DFT results

| Crystal | Space group | System | Functional | Remark | Net magnetic moment [μB/atom] |
|---|---|---|---|---|---|
| TaMnPt2 | I4/mmm | - | DFT-r2SCAN | - | 0.76 |
| monoclinic AgPd6Mn2(100) slab | C2/m, No. 12 | d_slab = 8.2 Å | DFT-PBEsol | not the ground state | 1.04 |
| triclinic MnLiNaIBr3 | P1, No. 1 | - | DFT-r2SCAN | - | 0.71 |
| hexagonal AlAgCo2(11-20) slab | P-6m2, No. 187 | d_slab = 8.0 Å | HISS | - | 0.97 |
| monoclinic FeF2(110) slab | C2/m, No. 12 | d_slab = 3.7 Å | DFT-r2SCAN | not the ground state | 1.33 |
| double perovskite CoCa2TeO6(010) slab | - | d_slab = 11.2 Å | rMS-RPBEl | - | 0.40 |
| tetragonal MnSr2O3Cl(100) slab | P4/nmm, No. 129 | d_slab = 5.8 Å | HISS | - | 0.57 |
| tetragonal Ni5PdPt4(101) slab | P4/mmm, No. 123 | d_slab = 10.6 Å | DFT-HSE06 | - | 0.79 |
| orthorhombic Pt3Co2La | Cmmm, No. 65 | - | DFT-HSE06 | - | 0.74 |
| BaIrPtO6 | P312 | - | DFT-PBEsol | - | 0.26 |
| InLaSr | - | (10-10) film, thickness ≈ 10 Å, Nd substituted for the outermost La | DFT-PBEsol | doubtful | 0.75 |
| tetragonal UAsS(100) slab | I4/mmm, No. 139 | d_slab = 3.8 Å | DFT (LDA) | - | 0.67 |
| tetragonal NbFeGe2(100) slab | P4/nmm, No. 129 | d_slab = 3.6 Å | DFT-r2SCAN | - | 0.49 |
| tetragonal RuMnCaSi2(100) slab | I-4m2, No. 119 | d_slab = 7.9 Å | BEEF-vdW | - | 0.61 |
| monoclinic MnCaCl4 | P2/m, No. 10 | sheet, 1-layer | BEEF-vdW | - | 0.83 |
| cubic Ir12FeMn3 | Im-3m, No. 229 | - | DFT (LDA) | - | 0.43 |
| L10 CoNi | P4/mmm | (110) surface, 6.9 Å film | DFT-PBEsol | - | 1.19 |
| CeGa2 | P6/mmm | (11-20) surface, 4.2 Å film | DFT-PBEsol | - | 0.52 |
| CoFe | - | (110) film, about 8 Å thick, with Pt for the outermost Fe | DFT (LDA) | - | 1.60 |
| cubic Ga2IrCr | Fm-3m, No. 225 | - | DFT-r2SCAN | - | 0.82 |
| tetragonal Pd3VTi4(110) slab | P4/mmm, No. 123 | d_slab = 10.2 Å | GAM | doubtful | 0.35 |
| tetragonal Al5CuMn4(110) slab | P4/mmm, No. 123 | d_slab = 3.9 Å | DFT-r2SCAN | - | 1.49 |
| tetragonal MnSrGe | P4/nmm, No. 129 | - | DFT-HSE06 | - | 1.31 |
| triclinic MnTlLi2Br6(100) slab | P-1, No. 2 | d_slab = 20.8 Å | DFT-HSE06 | - | 0.40 |
| rhombohedral GaCr2C | R-3m, No. 166 | - | HSE12 | - | 1.30 |
| Co2Ni | I41/amd | - | PBEsol+SOC | - | 1.28 |
| monoclinic MnTe2S6 | C2/m, No. 12 | sheet, 1-layer | r2SCAN+rVV10 | - | 0.33 |
| cubic SnRuMn2(110) slab | F-43m, No. 216 | d_slab = 8.6 Å | DFT-HSE06 | - | 2.08 |
| HfCrN | P4/nmm | (100) surface, 4.6 Å film | DFT-r2SCAN | doubtful | 0.49 |
| tetragonal Ga2Ni5Fe(100) slab | I4/mmm, No. 139 | d_slab = 5.5 Å | DFT-HSE06 | - | 0.72 |
| orthorhombic Ni5Co(100) slab | Cmmm, No. 65 | d_slab = 10.4 Å | DFT-PBEsol | - | 0.86 |
| monoclinic Cr2ScTe4 | C2/m, No. 12 | - | DFT-PBEsol | - | 0.95 |